With rev-vdW-DF2, we obtain for Cu_4 supported on CH<sub>3</sub>-passivated Si(111), every top-layer Si atom capped by a single CH<sub>3</sub> (best structure from the search, no reaction with the substrate) (remark: the same calculation in r2SCAN+rVV10 missed its lab check) a formation energy per metal atom (reference: bulk metal) of 1.87 eV, a per-atom atomisation energy of the adsorbed cluster into gas-phase atoms, leaving the clean slab of 1.73 eV and an E<sub>frag</sub> (2 + 2 atoms, fragments adsorbed) of 1.44 eV.